At the DFT (r2SCAN) level, ZrBe (Cmcm) shows a real part ε<sub>1</sub> of the complex permittivity for 633 nm light of -2.0 and an imaginary part of the dielectric function at 633 nm of 15. At the r2SCAN+rVV10 level, C<sub>8</sub>H<sub>14</sub>N<sub>4</sub>OS (P-1) shows a Pugh's ratio B/G of 1.83, a speed of sound (longitudinal) of 3.81 km/s, a shear sound velocity of 2.14 km/s, a Debye sound velocity v<sub>D</sub> of 2.38 km/s, a Debye temperature of 341 K and a κ<sub>min</sub> of 1.0 W/m-K. At the r2SCAN shifted to the HSE06 gap level, K3Ag(SCN)4 (P21/c) shows a refractive index n (λ → ∞) of 1.79, an electronic part of the relative permittivity (ε<sub>el</sub>) of 3.20, an index of refraction at 589 nm of 1.83, a zero-frequency electronic birefringence Δn(0) of 0.226, a refractive-index anisotropy at 589 nm of 0.252 and an Abbe value of 25. At the DFT (r2SCAN) level, WNiPt<sub>2</sub> (I4/mmm) shows a formation energy from the elements of -0.24 eV atom⁻¹. At the DFT (r2SCAN) level, TaRhPdPt (I-4m2) shows a number of electrons in occupied 5d states per Ta atom of 3.7, a normalized first moment of the occupied Ta 5d projected density of states about E<sub>F</sub> of -3.23 eV, a number of electrons in occupied 4d states per Rh atom of 8.3, a normalized first moment of the occupied Rh 4d projected density of states about E<sub>F</sub> of -2.60 eV, a number of electrons in occupied 4d states per Pd atom of 9.2 and a normalized first moment of the occupied Pd 4d projected density of states about E<sub>F</sub> of -3.47 eV. According to DFT (r2SCAN), Mo<sub>3</sub>Fe (Cmmm) has an imaginary part of the interband dielectric function at 0.5 eV of 99, an imaginary part of the interband dielectric function at 0.75 eV of 69, an imaginary part of the interband dielectric function at 1 eV of 54, an imaginary part of the interband dielectric function at 1.25 eV of 41, an imaginary part of the interband dielectric function at 1.5 eV of 37 and an imaginary part of the interband dielectric function at 2 eV of 30. At the r2SCAN+rVV10 level, PtS<sub>2</sub> (Pbca) shows a m<sub>dh</sub>* of 0.88 m0, an effective DOS N<sub>v</sub> (T = 300 K) of 2.1e+19 per cm³ and an energy spacing of the two uppermost valence bands of 0.78 eV. According to r2SCAN shifted to the HSE06 gap, NaNb<sub>3</sub>O<sub>8</sub> (Ibam) has a refractive index n (λ → ∞) of 2.29, an electronic part of the relative permittivity (ε<sub>el</sub>) of 5.26, an index of refraction at 589 nm of 2.37, a zero-frequency electronic birefringence Δn(0) of 0.078, a refractive-index anisotropy at 589 nm of 0.092 and an Abbe value of 23. According to DFT (r2SCAN), Sc₃AuN (No. 15) has a Sc 3d PDOS at E<sub>F</sub> (states/eV/Sc atom) of 0.96, an Au 5d PDOS at E<sub>F</sub> (states/eV/Au atom) of 0.074 and a N 2p PDOS at E<sub>F</sub> (states/eV/N atom) of 0.041. According to DFT (r2SCAN), MnCo<sub>3</sub>Pt<sub>12</sub> (P4/mmm) has a Bader volume averaged over Mn sites of 9.5 Å3, a Bader volume averaged over Co sites of 9.8 Å3 and a Bader volume averaged over Pt sites of 16.3 Å3. According to r2SCAN+U, ZnNiVO<sub>4</sub> (Imma) has a magnetization of 0.48 T. At the r2SCAN+rVV10 level, K<sub>8</sub>Sb<sub>2</sub>Te (Immm) shows an average volume per atom of 39.2 Å^3/atom. At the r2SCAN+rVV10 level, Cs<sub>3</sub>LaDy<sub>2</sub>Se<sub>6</sub> (C2/m) shows a number of electrons in occupied 4p states per Se atom of 4.9 and a centre of gravity of the occupied Se 4p states with respect to the top of the valence band of -1.32 eV. At the hybrid DFT (HSE06) level, K5CuO2Se (P4/mmm) shows a calculated min. direct gap of 2.68 eV and a calculated band-gap energy (incl. SOC) of 2.60 eV. According to DFT (r2SCAN), PdPtAuBi (F-43m) has an average volume per atom of 18.4 Å^3/atom. At the r2SCAN shifted to the HSE06 gap level, CsLiBeH<sub>4</sub> (P2<sub>1</sub>/m) shows a refractive index n (λ → ∞) of 1.64, an electronic part of the relative permittivity (ε<sub>el</sub>) of 2.69, an index of refraction at 589 nm of 1.67, a zero-frequency electronic birefringence Δn(0) of 0.020, a refractive-index anisotropy at 589 nm of 0.023 and an Abbe value of 31.